Computed values

Q: What does r2SCAN+rVV10 shifted to the HSE06 gap give for C17H8Fe2O5 in P-1?
A: The refractive index at 589 nm (at 22° from b) is 1.97, the refractive index at 589 nm (at 20° from c) is 2.08 and the refractive index at 589 nm (at 43° from a) is 2.29.

Task: estimate the r2SCAN shifted to the HSE06 gap result for F8PaRbTl2 in I-4m2.
Answer: refractive index at 589 nm (across c) 1.70 and refractive index at 589 nm (along c) 1.69

When (NH4)2MnCl4(H2O)2 (phase not stated) is measured, the refractive index is 1.644 (at 589 nm, in the basal plane) and the refractive index is 1.607 (at 589 nm, along c).
Task: estimate the r2SCAN+U+rVV10 shifted to the HSE06 gap result for (NH4)2MnCl4·2H2O in I-42m.
Answer: refractive index at 589 nm (across c) 1.70 and refractive index at 589 nm (along c) 1.66

Q: What does r2SCAN shifted to the HSE06 gap give for ClO4ReSr in C2/m?
A: The refractive index at 589 nm (along b) is 1.80, the refractive index at 589 nm (at 7° from c) is 1.85 and the refractive index at 589 nm (nearly perpendicular to the bc plane) is 1.86.

Task: estimate the r2SCAN+rVV10 shifted to the HSE06 gap result for KGeSb in R3m.
Answer: refractive index at 589 nm (across c) 4.55 and refractive index at 589 nm (along c) 3.06

Task: estimate the r2SCAN+rVV10 shifted to the HSE06 gap result for C2H4F2O6Pb2S2 in C2/c.
Answer: refractive index at 589 nm (along b) 1.81, refractive index at 589 nm (at 5° from c) 1.82 and refractive index at 589 nm (nearly perpendicular to the bc plane) 1.83

Task: estimate the r2SCAN+rVV10 shifted to the HSE06 gap result for KAg2NbSe4 in Ama2.
Answer: refractive index at 589 nm (along a) 2.74, refractive index at 589 nm (along b) 2.83 and refractive index at 589 nm (along c) 2.81

Task: estimate the r2SCAN shifted to the HSE06 gap result for Cl3F3In2Np in Amm2.
Answer: refractive index at 589 nm (along a) 2.29, refractive index at 589 nm (along b) 1.89 and refractive index at 589 nm (along c) 2.18

Q: What does r2SCAN+rVV10 shifted to the HSE06 gap give for AgFr3K2Sb2 in R-3m?
A: The refractive index at 589 nm (across c) is 3.56 and the refractive index at 589 nm (along c) is 4.17.

Task: estimate the r2SCAN+rVV10 shifted to the HSE06 gap result for Bi2Cs2S6U in C2/m.
Answer: refractive index at 589 nm (perpendicular to the ab plane) 2.25, refractive index at 589 nm (along b) 2.51 and refractive index at 589 nm (along a) 2.51

Q: What does r2SCAN shifted to the HSE06 gap give for Ag2I6O18Ti in R-3?
A: The refractive index at 589 nm (across c) is 2.19 and the refractive index at 589 nm (along c) is 2.21.

Task: estimate the r2SCAN+rVV10 shifted to the HSE06 gap result for C17H14N2O in P-1.
Answer: refractive index at 589 nm (at 47° from c) 1.60, refractive index at 589 nm (at 35° from b) 1.93 and refractive index at 589 nm (at 36° from a) 2.10

Q: What does r2SCAN+rVV10 shifted to the HSE06 gap give for C10H10N4PtS4 in P-1?
A: The refractive index at 589 nm (at 6° from b) is 1.23, the refractive index at 589 nm (at 11° from a) is 1.56 and the refractive index at 589 nm (nearly perpendicular to the ab plane) is 2.91.

Task: estimate the r2SCAN+rVV10 shifted to the HSE06 gap result for C6H5FN2O2 in P2_1/c.
Answer: refractive index at 589 nm (at 30° from c) 1.52, refractive index at 589 nm (along b) 2.03 and refractive index at 589 nm (at 35° from a) 2.04

Task: estimate the r2SCAN+U shifted to the HSE06 gap result for Ni2O6SrTe in R3.
Answer: refractive index at 589 nm (across c) 2.03 and refractive index at 589 nm (along c) 2.00

Q: What does r2SCAN shifted to the HSE06 gap give for Ca3H2Si in Cmcm?
A: The refractive index at 589 nm (along a) is 4.57, the refractive index at 589 nm (along b) is 5.31 and the refractive index at 589 nm (along c) is 4.12.